First-principles data

Crystal, Space group, Case, Method, Density of states within about 0.2 eV of the Fermi energy [states/eV per atom]
tetragonal InCu2Lu2 (100), P4/mbm, 3.6-Å-thick slab, r2SCAN+D3(BJ)-ATM, 0.847